Computed values

Within r2SCAN meta-GGA, In$_3$GaN$_2$As$_2$ (Cm) (-1% biaxial strain parallel to (010)) is found to have a lowest zone-centre optic mode frequency (negative when imaginary) of 47.41 1/cm. ThCr2Si2-type SrCo$_2$Si$_2$ was studied in HSE06 hybrid DFT, where its electronic density of states near the Fermi level (within about 0.2 eV) equals 0.203 states/eV per atom.